Crystal  Functional  Remark  Energy relative to the P63/mmc phase [meV/atom]
α-sodium disulfide  r2SCAN  doubtful: it includes the strain energy of another functional's geometry  1.85